{"formula": "Ge hopping along Ge(for Si³⁺)-O-Si⁴⁺ at a Si(110)/SiO2 interface, model G (across 7: Si-O-Si 130°) at -9.0% strain", "xc": "PET-MAD (a learned potential)", "formation energy relative to the atom in crystalline Si [eV]": 1.76, "energy change in the hop [eV]": 1.49}